First-principles data

We ran HSE06 on an O vacancy with 2 N in place of 2 O beside it near the interface of amorphous SiO2 on amorphous InGaZnO4 (0.8 Å into the amorphous InGaZnO4 from interface 1) (remark: one site in one model; a metastable level; includes a wider rearrangement of the stack; an unsure charge correction; this method missed its lab check) and found that its thermodynamic charge-state transition energy (+3/+2) measured from the valence band top of amorphous InGaZnO4 is 2.05 eV and its thermodynamic charge-state transition energy (+2/+1) measured from the valence band top of amorphous InGaZnO4 is 1.14 eV.